First-principles data

crystal; space group; method; lowest optical-branch frequency at the BZ center (negative for an imaginary mode) [cm-1]
tetragonal Cl4FNa5; I4/mmm; SevenNet-l3i5+D3(BJ) (machine-learned potential); -109.3